DFT results

At the HLE17 level, TiVS$_{2}$Te$_{2}$ in P$\bar{6}$m2, #187 (fixed TiMoS$_{2}$Te$_{2}$ cell) shows a N(E) within ~0.2 eV of E$_{F}$ of 0.541 states/eV per atom, a spin polarisation near the Fermi level of 45.01 % and a largest on-site spin moment of 1.901 Bohr magnetons.